DFT results

## amorphous InGaZnO₄, O atom (bonded to 1 In, 1 Ga and 2 Zn; 2.37 Å from the defect) at an O vacancy holding one H (charge -1; as H on metal; the missing O was bonded to 2 In and 1 Zn; nearest metals In at 1.8 Å, In at 1.9 Å, Zn at 2.2 Å, Ga at 2.8 Å and Ga at 3.0 Å)
HSE06 on r²SCAN geometries results
remark: such values missed their lab check; a learned potential made the glass; the structure isn't a minimum in HSE06; it may ionize in a larger cell; metals trap two of the electrons, and in HSE06 such forms are almost never as stable as charge +1
quadrupole coupling C_Q of ¹⁷O: 3.03 MHz

## amorphous In-Ga oxide (In:Ga = 1:5), O atom (bonded to 1 In and 2 Ga at 1.86 to 2.13 Å), defect-free, quenched sample 8
r2SCAN meta-GGA results
remark: such values missed their lab check; a learned potential made the glass
quadrupole coupling C_Q of ¹⁷O: 3.81 MHz
field-gradient asymmetry η: 0.38

## uncovered (111) face of iridium, band of the rock of CH3 bonded to N (the 2nd highest in wavenumber of 3 such; one mode per cell) at the reacting site before the step NMe2* + H* → HNMe2 (earlier: HNMe2 dissociates at a bond to H), 1.0 nm² surface cell
DFT (PBEsol) results
remark: such values missed their lab check in r2SCAN+rVV10
harmonic wavenumber: 1077 cm-1

## Si(100)-(2×1) passivated with one Br per dimer atom (two per dimer), etch step (*Si)2SiBr2 + Cl(g) → (*Si)SiBr2Cl + *Si• (Cl• breaking the Si-Si back bond; once the site has reacted with 1 Br2), 1.18 nm² supercell
RPBE//r²SCAN+rVV10 results
remark: not checked against measurements; includes the strain of a crowded layer; one ligand starts as a bridge to another atom; without the halogen atom's spin-orbit coupling
adsorption energy before reaction (negative if bound): -0.34 eV